Simulation summary

Q: What does r2SCAN on HSE06 geometries give for a hydrogen–tantalum defect pair (H_i–Ta_Hf) in HfO2 [Pca2_1, orthorhombic] (charge -3, spin 1/2, about C1 symmetry, nucleus: O with 3 Hf at 2.03 to 2.13 Å, 3.26 Å from the atom with the most spin) (remark: the electron may be partly the host's own; in a test radical the isotropic part was over 25% off the all-electron value)?
A: The isotropic ¹⁷O hyperfine coupling a is -11.2 MHz and the axial ¹⁷O hyperfine coupling b (A∥ = a + 2b) is -2.18 MHz.

Task: estimate the r2SCAN with a full core hole result for an O atom (neighbours In at 2.06 Å (which has 5 O), In at 2.09 Å (6 O), In at 2.09 Å (6 O); 2.95 Å from the defect) at an O vacancy (charge 0; the missing O was bonded to 4 In; nearest metals In at 1.7 Å, In at 2.0 Å, In at 2.5 Å, In at 2.9 Å and Zn at 3.7 Å) in amorphous oxide with a metal composition of In:Ga:Zn = 10:1:1 (broadening of 1 eV, energy axis shifted so the ZnO peak matches experiment) (remark: such values missed their lab check; a learned potential made the glass).
Answer: onset of the O K-edge absorption (where the cross-section reaches 0.25 Mb) 531.39 eV, centroid of the O K-edge absorption (over 528 to 548 eV) 538.04 eV, peak energy of the O K-edge absorption (1st of 3 peaks) 533.9 eV, peak energy of the O K-edge absorption (2nd of 3 peaks) 537.1 eV and peak energy of the O K-edge absorption (3rd of 3 peaks) 542.2 eV